DFT results

YAu2 in #139, on the lattice of ScAu2
functional: DFT-PBEsol
avg. NN distance rNN: 2.868 Å
average Y-site bond length (10 nearest neighbors): 2.879 Å

Ta3Ni in #221, on the lattice of Mo3Ni
functional: DFT-PBEsol
avg. NN distance rNN: 2.707 Å
average Ta-site bond length (12 nearest neighbors): 2.707 Å

Zr2NbCN2 in #164, on the lattice of Zr2VCN2
functional: DFT-r2SCAN
avg. NN distance rNN: 2.228 Å
average Nb-site bond length (6 nearest neighbors): 2.195 Å

ZrVB2 in #123, on the lattice of ZrVC2
functional: DFT-PBEsol
avg. NN distance rNN: 2.189 Å
average B-site bond length (6 nearest neighbors): 2.212 Å

Mo3Ag in #221, on the lattice of Mo3Ni
functional: DFT-PBEsol
avg. NN distance rNN: 2.709 Å
average Ag-site bond length (12 nearest neighbors): 2.709 Å

ordered Ga0.5Al0.5Sb in #115, +2.25% biaxial strain in the (001) plane, other dimensions held
functional: DFT-PBEsol
avg. NN distance rNN: 2.697 Å
min. Ga–1NN distance: 2.695 Å
longest Ga bond length in the first coordination shell: 2.695 Å

tetragonal platinum(II) sulfide, +3% uniaxial strain along [001], other dimensions held
functional: DFT-r2SCAN
avg. NN distance rNN: 2.352 Å
min. S–1NN distance: 2.352 Å
longest S bond length in the first coordination shell: 2.352 Å

titanium trialuminide (TiAl3) in #65, on the lattice of CuAl3
functional: DFT-PBEsol
avg. NN distance rNN: 2.721 Å
average Ti-site bond length (12 nearest neighbors): 2.750 Å

ordered AlP0.25Sb0.75 in #160, on the lattice of Al4PAs3
functional: DFT-PBEsol
avg. NN distance rNN: 2.407 Å
average Sb-site bond length (4 nearest neighbors): 2.485 Å

B2PSb in #160, +3% uniaxial strain along [0001], other dimensions held
functional: DFT-PBEsol
avg. NN distance rNN: 2.050 Å
min. B–1NN distance: 1.961 Å
longest B bond length in the first coordination shell: 2.343 Å

InAlPAs in #156, +1.5% biaxial strain in the (0001) plane, other dimensions held
functional: DFT-PBEsol
avg. NN distance rNN: 2.455 Å
min. Al–1NN distance: 2.380 Å
longest Al bond length in the first coordination shell: 2.511 Å

copper(I) chloride (CuCl) in #216, on the lattice of CuBr
functional: DFT-r2SCAN
avg. NN distance rNN: 2.449 Å
average Cl-site bond length (4 nearest neighbors): 2.449 Å

CoSn in #221, on the lattice of CoGa
functional: DFT-PBEsol
avg. NN distance rNN: 2.459 Å
average Sn-site bond length (8 nearest neighbors): 2.459 Å

AlB2N2P in #119, +2.4% biaxial strain in the (001) plane, other dimensions held
functional: DFT-PBEsol
avg. NN distance rNN: 1.799 Å
min. Al–1NN distance: 1.889 Å
longest Al bond length in the first coordination shell: 1.889 Å

NiSi2 in Fm-3m, +4.5% shear strain between [001] and [110]
functional: DFT-PBEsol
avg. NN distance rNN: 2.308 Å
min. Ni–1NN distance: 2.308 Å
longest Ni bond length in the first coordination shell: 2.359 Å

B1 niobium carbide, +1.5% uniaxial strain along [001], other dimensions held
functional: DFT-PBEsol
avg. NN distance rNN: 2.225 Å
min. Nb–1NN distance: 2.225 Å
longest Nb bond length in the first coordination shell: 2.258 Å

CsCl-type MgAu, -2.4% uniaxial strain along [001], other dimensions held
functional: DFT-PBEsol
avg. NN distance rNN: 2.800 Å
min. Mg–1NN distance: 2.800 Å
longest Mg bond length in the first coordination shell: 2.800 Å

AuGa2 in Fm-3m, on the lattice of AuAl2
functional: DFT-PBEsol
avg. NN distance rNN: 2.599 Å
average Ga-site bond length (4 nearest neighbors): 2.599 Å

Os in P63/mmc, +1.5% shear strain between [0001] and [1-100]
functional: DFT-PBEsol
avg. NN distance rNN: 2.650 Å
min. Os–1NN distance: 2.650 Å
longest Os bond length in the first coordination shell: 2.728 Å

AuCuIn in F-43m, on the lattice of AuAgIn
functional: DFT-PBEsol
avg. NN distance rNN: 2.758 Å
average Cu-site bond length (4 nearest neighbors): 2.758 Å

RbYS2 in #166, -3% biaxial strain in the (0001) plane, other dimensions held
functional: DFT-PBEsol
avg. NN distance rNN: 2.827 Å
min. S–1NN distance: 2.703 Å
longest S bond length in the first coordination shell: 2.703 Å

WTaSi in Ima2, on the lattice of HfTaSi
functional: DFT-PBEsol
avg. NN distance rNN: 2.633 Å
average W-site bond length (15 nearest neighbors): 3.069 Å

hafnium diboride (HfB2) in #191, on the lattice of AlB2
functional: DFT-PBEsol
avg. NN distance rNN: 1.946 Å
average Hf-site bond length (12 nearest neighbors): 2.377 Å

triniobium aluminide (Nb3Al) in #71, on the lattice of Mo3Al
functional: DFT-r2SCAN
avg. NN distance rNN: 2.663 Å
mean first-shell distance ⟨R⟩ for the Nb site: 2.847 Å

Mo2AsB in #187, on the lattice of Mo2AsP
functional: DFT-PBEsol
avg. NN distance rNN: 2.425 Å
average B-site bond length (6 nearest neighbors): 2.358 Å

TiVC2 in #115, on the lattice of TiSiC2
functional: DFT-PBEsol
avg. NN distance rNN: 1.940 Å
average V-site bond length (4 nearest neighbors): 1.916 Å

BePd in #221, on the lattice of BeNi
functional: DFT-PBEsol
avg. NN distance rNN: 2.237 Å
average Pd-site bond length (8 nearest neighbors): 2.237 Å

layered α-lithium aluminate, -4.5% uniaxial strain along [0001], other dimensions held
functional: DFT-PBEsol
avg. NN distance rNN: 1.942 Å
min. Li–1NN distance: 2.048 Å
longest Li bond length in the first coordination shell: 2.048 Å

TiAl3-type TaGa3, on the lattice of TaAl3
functional: DFT-PBEsol
avg. NN distance rNN: 2.707 Å
average Ga-site bond length (12 nearest neighbors): 2.810 Å

lanthanum oxyfluoride (LaOF) in #166, on the lattice of YOF
functional: DFT-PBEsol
avg. NN distance rNN: 2.299 Å
average La-site bond length (8 nearest neighbors): 2.330 Å

wurtzite ZnO in P63mc, -1.5% biaxial strain in the (0001) plane, other dimensions held
functional: DFT-PBEsol
avg. NN distance rNN: 1.950 Å
min. O–1NN distance: 1.950 Å
longest O bond length in the first coordination shell: 1.955 Å

MoTiN2 in #160, on the lattice of HfTiN2
functional: DFT-PBEsol
avg. NN distance rNN: 2.037 Å
average Mo-site bond length (4 nearest neighbors): 2.052 Å